{"compound": "rubidium–iodine neutral-atom pair in isolation", "system": "lowest electronic state found, relative to the separate atoms", "method": "scalar-relativistic MP2", "remark": "not checked against measurements", "interaction energy (0.4 Å apart) [eV]": 5397.7, "interaction energy (0.45 Å apart) [eV]": 3839.9, "interaction energy (0.5 Å apart) [eV]": 2832.4, "interaction energy (0.6 Å apart) [eV]": 1652.3, "interaction energy (0.7 Å apart) [eV]": 995.8, "interaction energy (0.8 Å apart) [eV]": 606.7}
{"compound": "OH adsorbed on bare C54-TiSi2(001)", "system": "coverage 0.64 per nm², intact", "method": "optB88-vdW", "remark": "the thin slab distorts; the surface is metastable, as it has a lower form", "shortest bond from adsorbate O to surface Ti [Å]": 1.83}
{"compound": "wurtzite zinc oxide", "system": "Ga_{Zn}-Li_{Zn}, charge 0, atom: Ga with 4 O at 1.84 to 1.89 Å, part of the defect", "method": "PBEsol ΔSCF on r²SCAN geometries", "remark": "such values missed their lab check, which had only other elements", "core-level Ga 2p binding-energy shift (relative to Ga on Zn's site at charge +1) [eV]": -0.49}
{"compound": "AsPt5Zn", "space_group": "P4/mmm", "system": "r2SCAN structure", "method": "HSE06 hybrid DFT", "product ρλ of resistivity and mean free path (constant mean free path, along a) [×10⁻¹⁶ Ω m²]": 15.1, "product ρλ of resistivity and mean free path (constant mean free path, along c) [×10⁻¹⁶ Ω m²]": 16.6, "product ρλ of resistivity and mean free path (constant mean free path, from the conductivity's mean over directions) [×10⁻¹⁶ Ω m²]": 15.5}
{"compound": "hcp Co", "space_group": "P63/mmc", "system": "Co migration by the vacancy mechanism, path: a nearest-neighbour hop in the basal plane", "method": "GGA-PBEsol", "migration barrier [eV]": 1.00}
{"compound": "otherwise H-covered Si(110)", "system": "band of the bend of SiH bonded to three Si (2 modes per cell) at the reacting site after the step SiH2CH3* → SiH* + CH4(g) (at two bonded surface atoms (Si-SiH2CH3 and Si-H)), 1.3 nm² cell", "method": "rev-vdW-DF2", "remark": "the product may have lower forms", "harmonic wavenumber (intensity-weighted mean) [cm-1]": 607}
{"compound": "bare monoclinic HfO2(-111)", "system": "one impact of a neutral 25 eV Cl atom, incident along the normal, aimed at a point 0.1 Å from the highest Hf atom, on a line that passes 1.69 Å from O at the top and 0.10 Å from Hf 0.9 Å below the top, slab at 0 K", "method": "RPBE on r²SCAN geometries", "remark": "not checked against measurements; one trajectory, not a mean; too near zero to tell its sign", "lasting energy change (of the relaxed slab and whatever left it, at rest, over the untouched slab and the free projectile) [eV]": -0.05}
{"compound": "amorphous In-Ga-Zn oxide (In:Ga:Zn = 2:1:1)", "system": "In atom (bonded to 6 O and 1 H; to 6 O without the defect; 1.98 Å from the defect) at interstitial H (charge -1; as H on metal; nearest metals Zn at 1.6 Å, In at 2.0 Å, In at 2.4 Å, Zn at 2.8 Å and Ga at 3.7 Å)", "method": "r2SCAN meta-GGA", "remark": "not checked against measurements; a learned potential made the glass; usually not the lowest form at this charge; includes a lasting rearrangement of the glass; without the cell's charged background, about 0.2 eV higher per unit of positive charge; with the core hole its sign may differ", "initial-state In 1s binding-energy shift (relative to its element's mean in the defect-free film) [eV]": 0.42, "initial-state In 1s binding-energy shift (relative to the same atom without the defect) [eV]": 0.34}